Computed values

Crystal  Case  Method  Remark  Electron affinity [eV]
InSe  sheet  HSE06@PBE  -  4.3
MoSeTe  nanosheet, -2.4% equibiaxial in-plane strain  GGA-PBEsol  doubtful  4.2
BiSbS₃  nanosheet, -1.6% equibiaxial in-plane strain  r²SCAN  doubtful  5.1
GeSb2Se4  sheet  HSE06@PBE  doubtful  4.6
calcium tin oxide (CaSnO₂)  nanosheet, -1.6% equibiaxial in-plane strain  GGA-PBE  -  1.9
As₂Te₃  nanosheet  GGA-PBE  -  3.7
As₂S₃  nanosheet, constrained to the As₂Se₃ lattice  TPSS  -  4.9
indium gallium selenide (InGaSe₂)  nanosheet, constrained to the InGaS₂ lattice  GGA-PBEsol  doubtful  3.6